{"compound": "ordered GaTe0.5Se0.5", "system": "two-dimensional (2D) nanosheet", "method": "BLYP", "enthalpy of mixing from the two-dimensional end members GaTe and GaSe of the same structure type [meV/atom]": 10.70}